Calculated properties

CuB2O4 (space group I-42d); r2SCAN+U; compression modulus: 190 GPa
Ca2Mg4NiSe7 (space group R-3m, rhombohedral); DFT (r2SCAN); compression modulus: 64 GPa
LiMnRh4Al6 (space group P-3m1); DFT (r2SCAN); compression modulus: 157 GPa
LiBeSc5V2N8 (space group P2/m, monoclinic); DFT (r2SCAN); compression modulus: 204 GPa
Sb2Se2S (space group Pnma, orthorhombic); r2SCAN+rVV10; compression modulus: 26 GPa
MgBe8P6 (space group P2/m, monoclinic); DFT (r2SCAN); compression modulus: 92 GPa
W3Si4 (space group I4/mmm, tetragonal); DFT (r2SCAN); compression modulus: 248 GPa
Ag2HgSiTeS3 (space group Cm); r2SCAN+rVV10; compression modulus: 50 GPa
CrTiNb8O7 (space group P4/mmm); DFT (r2SCAN); compression modulus: 213 GPa
Sc5Pd2H6 (space group I4/mmm, tetragonal); DFT (r2SCAN); compression modulus: 109 GPa
Cr3Ga (space group Pm-3n, cubic); DFT (r2SCAN); compression modulus: 92 GPa
Ir2MnSn (space group Pmmm, orthorhombic); DFT (r2SCAN); compression modulus: 214 GPa
Li4ZnTi8V4N17 (space group I4/m, tetragonal); DFT (PBEsol); compression modulus: 243 GPa
AlSi2C2N (space group Cmc2_1, orthorhombic); DFT (r2SCAN); compression modulus: 221 GPa
TlCd5O(OH)6F5 (space group Pm, monoclinic); r2SCAN+rVV10; compression modulus: 94 GPa
Cs3AgI2 (space group Cmcm); DFT (r2SCAN); compression modulus: 9 GPa
Fe3Rh4 (space group C2/m, monoclinic); DFT (r2SCAN); compression modulus: 210 GPa
HfWO4 (space group P2_1/c, monoclinic); DFT (r2SCAN); compression modulus: 259 GPa
Ti2WPt (space group Fm-3m, cubic); DFT (r2SCAN); compression modulus: 214 GPa
Mn2FeGa (space group I4/mmm, tetragonal); DFT (r2SCAN); compression modulus: 98 GPa
SmFe10Si2 (space group Immm); DFT (r2SCAN); compression modulus: 133 GPa
V2RuSi6 (space group Fddd, orthorhombic); DFT (r2SCAN); compression modulus: 200 GPa
BaSr7Ti4Tc4O24 (space group Pmmm); DFT (r2SCAN); compression modulus: 189 GPa
ScV3O6 (space group P1); r2SCAN+U; compression modulus: 209 GPa